Relaxed structures from a DFT study of these cases:
- an O vacancy with added NH near the interface of orthorhombic Hf0.5Zr0.5O2(100) on amorphous Al2O3
- an O vacancy near the interface of orthorhombic Hf0.5Zr0.5O2(100) on amorphous Al2O3

They can include metastable forms and reference structures, such as a clean host or a free molecule. Learned potentials proposed many of the starting structures, and made any amorphous part.

A periodic cell (Al54HHf25NO180Zr25), relaxed in r2SCAN:
286
Lattice="11.3069 0 0 0.0483 11.343 0 0 0 24.4208" pbc="T T T"
O 6.195 1.591 0.092
O 7.103 3.964 0.059
O 3.614 8.183 0.11
O 7.513 8.694 0.112
O 4.479 10.775 0.092
O 1.381 3.407 0.155
O 4.685 4.479 0.222
O 8.618 6.119 0.152
O 10.075 10.082 0.378
O 8.956 2.172 0.478
O 11.124 6.446 0.513
O 1.805 10.987 0.521
Zr 6.417 11.093 0.938
Zr 1.905 1.65 1.134
Zr 8.864 4.256 1.145
Zr 4.136 6.387 1.05
Zr 11.095 8.319 1.222
Hf 1.074 5.065 1.413
Hf 9.865 0.618 1.544
Hf 5.537 3.041 1.459
Hf 7.543 7.214 1.498
Hf 3.245 9.733 1.457
O 3.783 1.82 1.796
O 8.163 10.946 1.959
O 10.65 4.028 2.062
O 1.541 8.595 2.061
O 5.926 6.164 2.224
O 9.439 7.921 2.412
O 0.408 1.137 2.492
O 2.794 5.637 2.525
O 5.085 10.21 2.465
O 7.307 3.41 2.567
O 6.061 1.215 2.703
O 3.86 7.997 2.727
O 1.63 3.394 2.777
O 8.369 5.671 2.788
O 10.567 10.276 2.856
O 0.371 6.398 3.096
O 7.09 8.538 3.099
O 2.639 10.94 3.117
O 9.385 1.762 3.211
O 4.873 3.934 3.219
Zr 4.345 0.643 3.72
Zr 8.796 9.66 3.703
Zr 11.143 2.893 3.781
Zr 2.108 7.432 3.786
Zr 6.589 5.129 3.863
Hf 7.552 1.848 4.078
Hf 3.067 4.087 4.111
Hf 9.879 6.372 4.07
Hf 5.322 8.658 4.08
Hf 0.798 10.902 4.094
O 3.166 2.023 4.618
O 0.938 8.863 4.64
O 7.711 11.12 4.616
O 9.995 4.339 4.657
O 5.434 6.615 4.693
O 0.14 1.281 5.131
O 2.408 5.827 5.132
O 9.211 8.099 5.087
O 4.682 10.394 5.114
O 6.93 3.537 5.202
O 5.8 1.307 5.377
O 1.304 3.556 5.403
O 8.09 5.835 5.377
O 3.549 8.131 5.376
O 10.363 10.375 5.434
O 8.835 2.025 5.832
O 4.338 4.289 5.843
O 11.125 6.569 5.807
O 6.62 8.854 5.792
O 2.082 11.086 5.83
Zr 1.949 1.792 6.406
Zr 8.741 4.088 6.42
Zr 4.226 6.367 6.404
Zr 11.003 8.638 6.405
Zr 6.51 10.904 6.389
Hf 9.974 0.616 6.729
Hf 0.96 5.151 6.722
Hf 7.768 7.429 6.704
Hf 3.259 9.707 6.73
Hf 5.494 2.878 6.757
O 6.081 6.26 7.25
O 3.787 1.711 7.288
O 10.581 3.991 7.299
O 1.537 8.591 7.29
O 8.318 10.816 7.296
O 0.452 1.112 7.742
O 2.732 5.661 7.724
O 7.265 3.415 7.801
O 9.525 7.948 7.758
O 5.047 10.206 7.785
O 1.608 3.392 8.045
O 8.447 5.679 7.99
O 3.903 7.961 7.995
O 10.646 10.208 8.049
O 6.143 1.162 8.056
O 0.377 6.301 8.449
O 7.163 8.517 8.433
O 9.394 1.77 8.487
O 4.892 3.995 8.487
O 2.684 10.817 8.495
Zr 6.617 5.174 9.018
Zr 2.122 7.41 9.014
Zr 4.388 0.585 9.057
Zr 11.104 2.864 9.053
Zr 8.834 9.717 9.099
Hf 3.079 4.054 9.346
Hf 9.886 6.401 9.345
Hf 0.828 10.829 9.304
Hf 7.604 1.851 9.446
Hf 5.384 8.588 9.377
O 5.369 6.559 9.823
O 3.224 2.008 9.924
O 0.933 8.827 9.919
O 7.738 11.191 9.945
O 10.051 4.368 9.985
O 0.197 1.196 10.318
O 2.415 5.767 10.255
O 6.927 3.589 10.427
O 9.317 8.11 10.418
O 8.06 5.882 10.55
O 4.765 10.32 10.475
O 1.31 3.498 10.709
O 3.523 8.102 10.669
O 10.297 10.444 10.668
O 5.756 1.331 10.776
O 6.855 8.908 10.964
O 8.906 2.045 11.163
O 4.328 4.318 11.186
O 11.121 6.613 11.187
O 2.148 10.943 11.191
Zr 1.907 1.573 11.523
Zr 4.094 6.349 11.649
Zr 8.658 4.17 11.664
Zr 11.081 8.767 11.662
Zr 6.497 10.788 11.727
Hf 0.827 5.079 11.889
Hf 7.9 7.413 11.972
Hf 5.39 2.898 12.094
Hf 10.035 0.64 12.19
Hf 3.455 9.581 12.167
O 5.917 6.901 12.334
O 3.47 2.029 12.719
O 10.48 4.135 12.658
O 2.356 5.966 12.747
O 1.504 8.571 12.82
O 8.386 10.785 12.787
O 0.424 1.656 12.936
O 7.15 3.323 12.973
O 8.323 5.701 13.108
O 9.701 8.102 13.14
O 11.091 10.382 13.144
N 5.291 9.908 13.249
O 5.814 1.055 13.34
H 4.882 0.764 13.361
O 3.82 7.742 13.446
O 9.477 1.989 13.913
O 1.395 3.895 13.916
Al 5.652 7.904 13.887
O 7.443 8.241 13.853
O 2.856 10.5 13.929
Al 11.009 2.998 13.952
O 4.431 3.893 14.071
Al 2.111 7.197 14.067
Al 8.709 9.52 14.097
Al 2.939 2.948 14.159
Al 1.198 9.945 14.209
Al 7.973 2.734 14.391
O 0.327 6.388 14.475
Al 7.692 5.772 14.763
O 5.953 6.12 14.782
Al 10.202 7.372 14.762
Al 6.421 0.212 14.862
Al 4.237 9.966 15.022
Al 4.494 5.231 15.184
O 1.587 8.452 15.311
O 7.814 10.493 15.322
O 7.089 1.712 15.449
O 8.095 4.153 15.427
Al 0.987 4.985 15.41
O 2.768 5.854 15.362
O 10.069 9.061 15.425
O 2.421 2.095 15.511
O 5.276 8.516 15.532
O 10.823 3.89 15.589
O 0.782 11.006 15.652
O 8.949 6.603 15.751
O 5.037 0 15.863
Al 1.702 0.926 16.494
O 3.252 9.949 16.543
Al 11.049 9.974 16.61
Al 9.384 4.005 16.66
O 4.459 4.9 16.934
Al 6.133 8.14 17.024
Al 2.233 8.648 16.966
Al 8.248 10.282 17.016
Al 7.349 1.956 17.155
O 9.098 2.331 17.245
O 1.185 5.231 17.232
O 6.668 6.446 17.426
O 7.878 8.614 17.378
Al 2.942 5.667 17.477
O 9.85 10.909 17.477
Al 4.355 11.005 17.517
O 0.507 1.433 17.729
Al 8.571 6.878 17.694
O 7.331 0.286 17.776
O 6.457 3.205 17.823
O 3.105 7.386 17.786
O 0.743 9.177 17.835
O 2.81 0.656 17.859
Al 5.957 4.84 17.886
O 5.362 9.42 17.947
O 8.997 5.074 18.003
Al 10.152 1.233 18.163
O 10.348 7.148 18.266
Al 0.231 5.847 18.608
O 5.071 0.304 19.018
Al 1.658 1.095 19.169
O 3.122 5.344 19.3
Al 0.055 8.335 19.317
Al 6.895 0.104 19.485
O 1.224 6.994 19.506
Al 5.004 9.213 19.627
O 5.877 4.923 19.654
O 7.987 6.806 19.721
O 10.179 2.091 19.752
O 1.671 2.846 19.75
O 10.854 4.725 19.783
Al 3.064 7.24 19.768
O 3.227 9.204 19.849
O 4.996 7.471 19.87
Al 9.044 5.13 19.965
O 0.531 11.198 19.97
O 8.732 0.148 20.094
O 9.836 8.904 20.14
Al 3.046 3.885 20.247
O 4.445 2.843 20.339
O 8.122 3.692 20.321
Al 6.311 6.447 20.334
O 6.79 1.639 20.365
Al 0.068 3.181 20.404
O 6.413 10.011 20.368
O 2.767 0.552 20.512
Al 4.449 1.088 20.453
Al 6.272 3.38 20.493
Al 8.585 1.957 20.638
Al 2.057 10.25 20.747
Al 10.244 10.601 20.661
O 0.831 8.947 20.975
Al 8.907 7.7 21.143
O 9.318 5.993 21.571
O 3.042 7.173 21.807
O 2.506 4.299 21.938
O 5.004 0.305 21.974
O 7.744 8.707 22.044
O 0.202 2.747 22.115
O 6.412 6.25 22.074
Al 6.322 10.304 22.113
O 6.229 3.518 22.297
O 8.733 2.061 22.404
O 0.465 6.358 22.441
Al 0.273 8.118 22.41
O 2.78 10.104 22.42
O 10.308 10.571 22.414
Al 2.124 5.905 22.644
O 5.295 8.898 22.559
Al 3.59 8.559 22.802
Al 1.781 2.98 22.908
O 9.87 7.992 22.907
Al 3.639 0.146 23.107
Al 6.586 7.779 23.108
Al 10.059 6.001 23.292
O 2.723 1.603 23.386
Al 7.296 2.488 23.409
Al 10.178 2.465 23.417
Al 6.045 4.979 23.408
Al 8.847 9.586 23.407
O 7.438 10.879 23.386
O 10.031 4.222 23.771
O 0.819 8.938 23.834
Al 0.249 10.682 23.821
O 11.138 1.103 24.238
O 5.915 6.683 24.331
O 2.411 5.838 24.375

A periodic cell (Al54HHf25NO180Zr25), relaxed in r2SCAN:
286
Lattice="11.3069 0 0 0.0483 11.343 0 0 0 24.4208" pbc="T T T"
O 7.109 3.958 0.036
O 6.197 1.592 0.083
O 3.616 8.181 0.11
O 7.515 8.697 0.117
O 4.483 10.777 0.093
O 1.383 3.406 0.156
O 4.692 4.479 0.221
O 8.62 6.119 0.153
O 10.078 10.081 0.38
O 8.989 2.175 0.5
O 11.129 6.448 0.514
O 1.811 10.983 0.522
Zr 6.425 11.092 0.934
Zr 1.91 1.648 1.131
Zr 8.867 4.25 1.141
Zr 4.14 6.386 1.05
Zr 11.1 8.319 1.224
Hf 1.076 5.064 1.413
Hf 9.874 0.615 1.544
Hf 5.54 3.038 1.455
Hf 7.547 7.211 1.499
Hf 3.251 9.731 1.458
O 3.787 1.82 1.797
O 8.168 10.944 1.962
O 10.652 4.036 2.069
O 1.548 8.592 2.063
O 5.929 6.161 2.226
O 9.443 7.917 2.413
O 0.413 1.134 2.491
O 2.798 5.633 2.526
O 5.092 10.207 2.466
O 7.309 3.407 2.561
O 6.067 1.212 2.698
O 3.866 7.994 2.729
O 1.634 3.391 2.78
O 8.372 5.668 2.79
O 10.577 10.267 2.857
O 0.378 6.397 3.1
O 7.096 8.534 3.104
O 2.646 10.936 3.119
O 9.392 1.755 3.219
O 4.878 3.929 3.221
Zr 4.353 0.639 3.72
Zr 8.804 9.656 3.704
Zr 11.147 2.889 3.78
Zr 2.116 7.427 3.787
Zr 6.594 5.125 3.862
Hf 7.556 1.842 4.075
Hf 3.073 4.08 4.113
Hf 9.884 6.366 4.069
Hf 5.328 8.653 4.083
Hf 0.806 10.895 4.095
O 3.171 2.016 4.624
O 0.947 8.858 4.646
O 7.715 11.116 4.619
O 9.997 4.333 4.66
O 5.442 6.609 4.698
O 0.146 1.274 5.129
O 2.417 5.821 5.135
O 9.218 8.092 5.087
O 4.688 10.388 5.118
O 6.937 3.531 5.203
O 5.798 1.305 5.373
O 1.309 3.55 5.408
O 8.093 5.83 5.377
O 3.556 8.124 5.381
O 10.367 10.367 5.431
O 8.837 2.019 5.835
O 11.133 6.561 5.811
O 6.624 8.846 5.798
O 2.09 11.078 5.834
O 4.343 4.28 5.851
Zr 1.951 1.784 6.408
Zr 8.744 4.085 6.415
Zr 4.232 6.362 6.41
Zr 11.01 8.63 6.405
Zr 6.511 10.901 6.39
Hf 9.975 0.605 6.724
Hf 0.976 5.147 6.724
Hf 7.772 7.421 6.706
Hf 3.266 9.696 6.738
Hf 5.5 2.87 6.76
O 3.787 1.715 7.309
O 10.589 3.985 7.294
O 6.087 6.242 7.259
O 1.543 8.583 7.3
O 8.32 10.805 7.299
O 0.45 1.105 7.734
O 2.743 5.653 7.729
O 7.27 3.409 7.809
O 9.531 7.938 7.758
O 5.053 10.198 7.796
O 6.154 1.149 8.037
O 8.459 5.67 7.987
O 3.913 7.951 8.004
O 10.646 10.195 8.04
O 1.618 3.382 8.056
O 7.167 8.495 8.44
O 9.397 1.765 8.485
O 4.902 3.971 8.51
O 0.389 6.289 8.456
O 2.687 10.811 8.495
Zr 11.095 2.876 9.034
Zr 6.63 5.162 9.021
Zr 2.14 7.39 9.022
Zr 4.395 0.574 9.053
Zr 8.825 9.716 9.106
Hf 9.892 6.406 9.341
Hf 0.827 10.804 9.289
Hf 7.608 1.846 9.44
Hf 3.097 4.019 9.37
Hf 5.397 8.571 9.41
O 5.359 6.512 9.837
O 0.952 8.816 9.923
O 3.21 1.983 9.975
O 10.049 4.372 9.979
O 7.741 11.195 9.954
O 0.195 1.191 10.297
O 2.437 5.736 10.264
O 9.329 8.114 10.416
O 6.92 3.573 10.456
O 8.061 5.891 10.547
O 4.754 10.311 10.483
O 10.319 10.445 10.647
O 5.723 1.328 10.702
O 1.287 3.493 10.709
O 3.542 8.066 10.679
O 6.844 8.9 10.965
O 8.892 2.05 11.171
O 11.131 6.615 11.184
O 2.139 10.953 11.193
O 4.277 4.2 11.278
Zr 1.819 1.573 11.479
Zr 8.668 4.201 11.673
Zr 4.112 6.29 11.666
Zr 11.087 8.778 11.667
Zr 6.475 10.847 11.763
Hf 0.826 5.084 11.889
Hf 7.905 7.44 11.969
Hf 5.507 2.802 12.123
Hf 3.464 9.56 12.144
Hf 9.985 0.615 12.198
O 5.924 6.878 12.336
O 10.484 4.135 12.658
O 8.45 10.692 12.727
O 2.353 5.962 12.752
O 1.527 8.585 12.816
O 0.391 1.653 12.941
O 3.42 1.754 12.95
O 7.146 3.506 13
O 8.385 5.748 13.111
O 9.708 8.112 13.133
O 11.12 10.391 13.129
O 6.223 1.087 13.192
N 5.264 9.921 13.242
H 3.403 0.862 13.404
O 3.825 7.732 13.441
O 9.421 1.986 13.904
O 1.385 3.88 13.912
Al 5.649 7.893 13.883
O 7.435 8.24 13.856
O 2.86 10.585 13.902
Al 10.966 2.988 13.954
O 4.404 3.838 14.08
Al 2.116 7.2 14.063
Al 8.688 9.521 14.1
Al 2.9 2.963 14.249
Al 1.211 9.962 14.2
Al 7.894 2.71 14.372
O 0.324 6.395 14.476
Al 7.695 5.751 14.745
Al 10.182 7.366 14.745
Al 6.383 0.296 14.776
O 5.95 6.095 14.772
Al 4.258 9.986 14.998
Al 4.498 5.203 15.178
O 1.608 8.467 15.293
O 7.789 10.556 15.275
O 8.089 4.139 15.419
Al 0.967 4.987 15.41
O 2.768 5.833 15.357
O 10.049 9.059 15.414
O 6.994 1.778 15.501
O 5.268 8.516 15.52
O 2.374 2.113 15.585
O 10.811 3.882 15.585
O 8.938 6.599 15.746
O 0.769 11.002 15.65
O 5.022 0.034 15.822
Al 1.668 0.907 16.529
O 3.253 9.969 16.514
Al 11.023 9.972 16.601
Al 9.366 3.995 16.657
O 4.458 4.89 16.931
Al 6.124 8.149 17.012
Al 2.237 8.668 16.955
Al 8.211 10.31 16.971
Al 7.319 1.976 17.187
O 1.175 5.239 17.223
O 9.076 2.331 17.266
O 7.865 8.632 17.34
O 6.656 6.457 17.427
Al 2.937 5.673 17.462
O 9.82 10.909 17.458
Al 4.355 11.024 17.494
Al 8.564 6.887 17.673
O 7.309 0.295 17.776
O 0.476 1.409 17.756
O 3.103 7.394 17.768
O 0.736 9.185 17.82
O 2.792 0.64 17.877
O 6.447 3.213 17.916
Al 5.947 4.856 17.9
O 5.352 9.435 17.928
O 8.988 5.081 17.995
Al 10.116 1.218 18.189
O 10.339 7.159 18.255
Al 0.222 5.857 18.598
O 5.06 0.298 19.02
Al 1.642 1.096 19.188
O 3.114 5.352 19.288
Al 0.051 8.345 19.308
Al 6.894 0.106 19.483
O 1.221 7.003 19.492
Al 4.994 9.238 19.61
O 1.663 2.853 19.749
O 5.854 4.953 19.666
O 7.982 6.818 19.719
O 10.175 2.105 19.766
O 10.848 4.737 19.777
Al 3.061 7.25 19.756
O 3.215 9.214 19.836
O 4.99 7.495 19.864
Al 9.035 5.139 19.957
O 0.525 11.196 19.985
O 8.743 0.162 20.069
O 9.833 8.909 20.138
Al 3.043 3.891 20.237
O 4.438 2.843 20.316
O 8.114 3.701 20.317
Al 6.304 6.471 20.336
O 6.79 1.636 20.374
Al 0.064 3.197 20.407
O 6.414 10.012 20.363
O 2.757 0.559 20.528
Al 4.439 1.09 20.453
Al 6.263 3.386 20.45
Al 8.582 1.97 20.642
Al 10.239 10.602 20.664
Al 2.052 10.25 20.751
O 0.828 8.944 20.975
Al 8.905 7.704 21.14
O 9.315 5.996 21.567
O 3.041 7.174 21.804
O 2.508 4.298 21.933
O 5.003 0.305 21.972
O 7.745 8.713 22.046
O 0.2 2.753 22.117
O 6.413 6.264 22.075
Al 6.322 10.303 22.11
O 6.205 3.53 22.269
O 8.722 2.067 22.411
O 0.465 6.354 22.44
Al 0.274 8.113 22.409
O 2.782 10.101 22.421
O 10.297 10.571 22.416
Al 2.127 5.905 22.641
O 5.296 8.901 22.563
Al 3.592 8.556 22.802
Al 1.78 2.98 22.907
O 9.87 7.99 22.906
Al 3.639 0.144 23.108
Al 6.588 7.785 23.113
Al 10.057 6.002 23.289
O 2.726 1.604 23.388
Al 7.256 2.498 23.367
Al 10.175 2.465 23.423
Al 6.044 4.985 23.398
Al 8.85 9.586 23.407
O 7.436 10.879 23.385
O 10.034 4.224 23.771
O 0.819 8.936 23.832
Al 0.251 10.679 23.819
O 11.147 1.097 24.23
O 5.919 6.685 24.333
O 2.416 5.836 24.373

A periodic cell (Al54HHf25NO180Zr25, charge +1, net moment 1 μB), relaxed in r2SCAN:
286
Lattice="11.3069 0 0 0.0483 11.343 0 0 0 24.4208" pbc="T T T"
O 6.206 1.592 0.099
O 7.107 3.969 0.067
O 3.62 8.189 0.106
O 7.499 8.719 0.119
O 4.486 10.778 0.093
O 1.393 3.416 0.169
O 4.69 4.484 0.226
O 8.62 6.134 0.155
O 10.073 10.097 0.371
O 8.956 2.18 0.468
O 11.128 6.459 0.519
O 1.809 10.993 0.522
Zr 6.426 11.088 0.932
Zr 4.141 6.392 1.046
Zr 1.914 1.653 1.137
Zr 8.868 4.269 1.142
Zr 11.097 8.338 1.216
Hf 1.077 5.075 1.414
Hf 9.869 0.629 1.537
Hf 5.544 3.042 1.458
Hf 7.543 7.227 1.496
Hf 3.249 9.736 1.455
O 3.79 1.824 1.807
O 8.171 10.952 1.963
O 10.653 4.033 2.064
O 1.547 8.594 2.058
O 5.928 6.178 2.23
O 9.444 7.93 2.413
O 0.41 1.145 2.491
O 2.8 5.642 2.527
O 5.09 10.214 2.469
O 7.312 3.417 2.573
O 6.07 1.218 2.703
O 3.866 8.002 2.729
O 1.634 3.4 2.785
O 8.372 5.681 2.789
O 10.583 10.275 2.841
O 0.378 6.395 3.108
O 7.098 8.544 3.111
O 2.645 10.945 3.118
O 9.389 1.764 3.212
O 4.881 3.939 3.225
Zr 4.353 0.648 3.714
Zr 8.809 9.67 3.696
Zr 11.145 2.9 3.775
Zr 2.116 7.431 3.78
Zr 6.593 5.136 3.858
Hf 7.554 1.855 4.072
Hf 3.073 4.09 4.11
Hf 9.88 6.381 4.065
Hf 5.327 8.662 4.081
Hf 0.805 10.906 4.083
O 3.17 2.025 4.627
O 0.946 8.866 4.639
O 7.713 11.124 4.62
O 9.992 4.346 4.659
O 5.44 6.618 4.703
O 0.148 1.284 5.128
O 2.416 5.83 5.137
O 9.217 8.105 5.091
O 4.69 10.398 5.123
O 6.937 3.546 5.212
O 5.797 1.319 5.37
O 1.304 3.56 5.408
O 8.09 5.848 5.381
O 3.553 8.134 5.38
O 10.364 10.379 5.412
O 8.839 2.033 5.832
O 11.129 6.571 5.814
O 6.616 8.852 5.814
O 2.087 11.085 5.836
O 4.34 4.29 5.856
Zr 1.953 1.794 6.399
Zr 8.746 4.1 6.405
Zr 4.231 6.372 6.404
Zr 11.015 8.639 6.382
Zr 6.516 10.912 6.378
Hf 9.985 0.621 6.704
Hf 0.973 5.156 6.717
Hf 7.769 7.434 6.71
Hf 3.267 9.704 6.73
Hf 5.505 2.885 6.751
O 3.791 1.727 7.309
O 10.587 3.991 7.293
O 6.087 6.257 7.267
O 1.544 8.585 7.296
O 8.334 10.805 7.285
O 0.454 1.116 7.736
O 2.739 5.661 7.729
O 7.277 3.42 7.819
O 9.534 7.955 7.765
O 5.056 10.207 7.805
O 6.168 1.155 8.019
O 8.459 5.684 7.991
O 3.911 7.959 8.004
O 10.671 10.202 8.011
O 1.619 3.388 8.053
O 9.403 1.759 8.482
O 4.907 3.986 8.513
O 0.38 6.29 8.463
O 7.175 8.507 8.48
O 2.692 10.818 8.501
Zr 4.401 0.595 9.03
Zr 11.092 2.884 9.021
Zr 6.63 5.177 9.018
Zr 2.127 7.398 9.008
Zr 8.875 9.719 9.057
Hf 9.884 6.411 9.346
Hf 0.831 10.813 9.281
Hf 7.609 1.87 9.417
Hf 3.093 4.034 9.354
Hf 5.384 8.601 9.398
O 5.365 6.54 9.843
O 0.937 8.819 9.923
O 7.741 11.175 9.928
O 3.223 1.997 9.973
O 10.033 4.368 9.976
O 0.19 1.195 10.302
O 2.433 5.748 10.26
O 9.289 8.126 10.427
O 6.924 3.588 10.463
O 4.747 10.357 10.507
O 8.061 5.886 10.553
O 10.319 10.442 10.628
O 5.762 1.355 10.663
O 1.285 3.511 10.707
O 3.536 8.093 10.672
O 6.717 8.882 11.065
O 8.877 2.029 11.17
O 11.118 6.619 11.202
O 2.13 10.953 11.198
O 4.266 4.205 11.277
Zr 1.824 1.6 11.457
Zr 4.123 6.295 11.631
Zr 8.678 4.193 11.673
Zr 11.069 8.775 11.661
Zr 6.56 10.904 11.68
Hf 0.844 5.1 11.906
Hf 7.873 7.422 11.966
Hf 5.511 2.815 12.11
Hf 3.434 9.591 12.101
Hf 10.02 0.624 12.189
O 5.934 6.712 12.391
O 10.495 4.126 12.654
O 2.388 6.007 12.744
O 8.453 10.707 12.716
O 1.554 8.595 12.797
O 0.422 1.654 12.937
O 3.39 1.731 12.944
O 7.169 3.451 13.013
O 8.385 5.736 13.127
O 9.648 8.112 13.127
O 11.133 10.379 13.109
O 6.112 1.053 13.15
N 5.306 10.115 13.332
H 3.371 0.839 13.403
O 3.908 7.815 13.415
O 7.33 8.277 13.807
O 9.467 1.954 13.893
O 1.401 3.906 13.879
O 2.893 10.569 13.9
Al 10.996 2.983 13.955
Al 5.67 7.609 14.001
O 4.401 3.779 14.095
Al 2.148 7.215 14.061
Al 8.654 9.505 14.085
Al 2.877 2.932 14.239
Al 1.224 9.964 14.195
Al 7.947 2.665 14.374
O 0.33 6.401 14.461
Al 6.342 0.233 14.737
Al 10.17 7.354 14.732
Al 7.743 5.649 14.772
O 5.975 5.977 14.836
Al 4.247 9.941 15.052
Al 4.479 5.11 15.221
O 2.793 5.838 15.329
O 1.645 8.468 15.281
O 7.762 10.514 15.262
O 7.012 1.712 15.442
O 8.157 4.067 15.437
Al 0.983 4.995 15.406
O 10.05 9.044 15.386
O 5.265 8.453 15.526
O 2.284 2.131 15.576
O 10.847 3.861 15.593
O 0.769 10.991 15.639
O 8.919 6.596 15.731
O 5.008 0.017 15.839
Al 1.612 0.92 16.546
O 3.25 9.952 16.546
Al 11.009 9.963 16.584
Al 9.416 3.917 16.705
O 4.426 4.851 16.968
Al 2.229 8.653 16.968
Al 8.189 10.281 16.959
Al 7.32 1.942 17.137
Al 6.111 8.127 17.054
O 1.186 5.259 17.218
O 9.075 2.269 17.304
O 7.851 8.603 17.338
O 6.645 6.429 17.442
O 9.795 10.863 17.438
Al 2.938 5.672 17.511
Al 4.338 11.039 17.508
O 7.273 0.269 17.741
Al 8.563 6.869 17.675
O 0.421 1.365 17.787
O 6.453 3.2 17.829
O 3.122 7.394 17.773
O 0.728 9.182 17.806
O 2.774 0.664 17.866
Al 5.941 4.826 17.911
O 5.353 9.44 17.935
O 9.028 5.065 17.989
O 10.333 7.171 18.247
Al 10.06 1.13 18.302
Al 0.218 5.875 18.59
O 5.049 0.313 19.028
Al 1.623 1.109 19.187
O 3.12 5.368 19.32
Al 0.042 8.355 19.3
Al 6.885 0.131 19.451
O 1.226 7.025 19.474
Al 5.014 9.244 19.623
O 1.683 2.872 19.741
O 5.854 4.923 19.673
O 7.989 6.803 19.715
O 10.207 2.17 19.795
O 10.869 4.777 19.797
Al 3.067 7.265 19.775
O 3.231 9.221 19.85
O 8.835 0.222 19.919
O 5.009 7.497 19.862
Al 9.053 5.149 19.967
O 0.52 11.197 19.983
O 9.823 8.915 20.138
O 4.453 2.842 20.348
O 8.11 3.728 20.322
Al 3.063 3.897 20.254
Al 6.309 6.451 20.332
O 6.832 1.637 20.368
Al 0.099 3.241 20.424
O 6.447 10.038 20.356
O 2.739 0.568 20.526
Al 4.417 1.091 20.46
Al 6.275 3.379 20.507
Al 8.612 2.015 20.63
Al 10.25 10.601 20.659
Al 2.052 10.256 20.751
O 0.821 8.953 20.971
Al 8.903 7.707 21.142
O 9.315 6.006 21.578
O 3.038 7.189 21.801
O 2.528 4.312 21.944
O 4.996 0.308 21.967
O 7.742 8.71 22.046
O 0.231 2.783 22.13
O 6.404 6.256 22.075
Al 6.32 10.318 22.104
O 6.241 3.511 22.308
O 8.752 2.069 22.397
O 0.467 6.363 22.442
Al 0.273 8.121 22.407
O 2.776 10.114 22.423
O 10.279 10.59 22.407
O 5.293 8.91 22.544
Al 2.129 5.918 22.643
Al 3.59 8.57 22.799
Al 1.806 2.998 22.923
O 9.871 8.004 22.911
Al 3.639 0.151 23.113
Al 6.579 7.787 23.105
Al 10.059 6.015 23.294
O 2.739 1.615 23.4
Al 7.32 2.486 23.421
Al 10.195 2.481 23.41
Al 6.051 4.979 23.408
Al 8.844 9.596 23.403
O 7.439 10.893 23.373
O 10.034 4.235 23.776
O 0.816 8.954 23.826
Al 0.245 10.695 23.813
O 11.146 1.113 24.233
O 5.922 6.691 24.334
O 2.415 5.848 24.375
